DFT results

Crystal, Case, Method, Remark, Core-level Hf 4f7/2 binding-energy shift (relative to the substrate's own line) [eV], Initial-state part of the Hf 4f7/2 shift (relative to the substrate's own line) [eV], Final-state (screening) part of the Hf 4f7/2 shift (relative to the substrate's own line) [eV]
"HfO2(-111) (monoclinic, hydroxylated, 2.3 terminal OH nm⁻² + 2.3 bridging OH nm⁻²)", "surface Hf atom (bonded to 6 O, and to O of the adsorbate; 1.8 Å below the adsorbate-free surface's top heavy atom; one of 2 alike) beside reacted tBuCOOH (split into C5H9O2 (on Hf) and H (on O)), adsorbed at a surface density of 0.76 × 10¹⁴ per cm²", r²SCAN ΔSCF on r²SCAN+rVV10 geometries, "its lab check passed, but had no case like this; other products may be lower; less sure for a transition metal in a compound", 0.11, 0.04, 0.07